The reaction BH2* → BH* + H* (decomposition of an adsorbed fragment; the group's H moves to a surface Si atom that is three or more bonds from its site, and its B atom bonds to a surface Si atom that is two bonds from its site) at the two atoms of one dimer (Si-BH2 and Si-H) on clean Si(001)-(2×1) apart from the reaction site (2.36 nm² cell) was studied in r²SCAN+rVV10 (remark: a bare dimer is flat rather than buckled in some state; a structure isn't fully relaxed; its electronic state is in doubt; the surface rearranged as it relaxed), where its ZPE correction to the barrier equals -0.12 eV.